DFT results

- Cu₃NiCo₃(11-20) in R3m, slab thickness = 4.9 Å: DFT (PBEsol) surface energy σ 2.43 J/m²